Calculated properties

According to r2SCANh, BaCu4Se3 (barium copper selenide) [Cmcm, No. 63] has a mean atomic volume of 20 A^3/atom.
According to r2SCAN, Pd3S [Cmcm] has a mass density of 9.24 g/cc, a decomposition energy ΔEd (compound minus competing phases) of -5 meV/atom, a cohesive energy per atom of 4.08 eV atom⁻¹ and a total DOS at the Fermi energy of 0.25 per eV per atom. As measured, Pd3S (Ama2) has a density of 9.57 g/cm³ (single crystal, calculated from measured cell, X-ray).
According to r2SCAN, Sr2ScAsO6 [Fm-3m, No. 225] has a mean atomic volume of 12 A^3/atom.
At the r2SCAN+U level, Ba4Fe3Cr(SO4)8 [P1, No. 1] shows a calculated minimum direct band gap of 2.61 eV and a bandgap calculated with spin–orbit coupling (SOC) of 2.56 eV.
According to r2SCAN, the (10-14) surface of CuBe3AlO5 (copper beryllium aluminum oxide) [R3m, No. 160] has a surface energy per unit area of 1.7 J/m2.
At the r2SCAN+rVV10 level, the (11-20) surface of MgWN2 (magnesium tungsten nitride) [R3m, No. 160] shows an ionization potential (IP) of 4.1 eV.
At the r2SCAN+rVV10 level, Ca2MgIn2As2Te2 [P6_3/mmc, No. 194] shows a magnetic moment per atom of 0.0 μB/atom.
At the r2SCAN level, platinum ditelluride [Pnnm, No. 58] shows a magnetic moment per atom of 0.0 μB/atom.
According to HSE06, Ag2ZnSiO4 [Pc, No. 7] has a calculated minimum direct band gap of 2.34 eV.
According to r2SCAN, Zr2AuN (zirconium gold nitride) [Cmcm, No. 63] has a bulk modulus B of 180 GPa.
At the r2SCAN level, the (100) surface of Mg11Zn4VSe16 [I4/mmm] shows a surface energy per unit area of 0.4 J/m2.
According to r2SCAN, B6O3N4 [P-62m, No. 189] has a heat of formation of -1.8 eV atom⁻¹.
At the r2SCAN+rVV10 level, Sc2PbB3 (scandium lead boride) [P-3m1, No. 164] shows a heat of formation of -0.7 eV atom⁻¹.
At the r2SCAN level, Ti2GaAl5Ge (titanium gallium aluminum germanide) [I-4m2, No. 119] shows a heat of formation of -0.4 eV atom⁻¹.
According to r2SCAN, Hg3W8S16 (mercury tungsten sulfide) [P-3m1, No. 164] has a mean atomic volume of 21 A^3/atom.
At the DD-r2SCANH with spin-orbit coupling level, YInS2 (yttrium indium sulfide) [R-3m, No. 166] shows a calculated VBM–CBM gap of 1.8 eV.